First-principles data

Ba2MoO5 (I4mm) by r2SCAN meta-GGA => highest phonon frequency 914 cm-1, highest longitudinal phonon frequency at gamma 914 cm-1
monoclinic Na2PdO3 (C2/m) by r2SCAN meta-GGA => highest phonon frequency 598 cm-1, highest longitudinal phonon frequency at gamma 598 cm-1, mean phonon frequency 341 cm-1, Debye temperature of the mean phonon frequency 655 K, widest phonon gap 50 cm-1, zero point energy 63.5 meV/atom